Compound; Symmetry; Theory; ΔE(VB1–VB2) [eV]
Tl4TmY3S8; #166; r2SCAN+rVV10; 0.83
Al10Si2O19; #6; r2SCAN; 0.17